DFT results

[PET-MAD-S 1.6 (machine-learned potential)] RbAgBr₃ (space group I4/m, No. 87), uniaxial [100] strain of +2%: strain energy = 0.373 meV per atom, uniaxial stress σ (positive in tension) = 0.275 GPa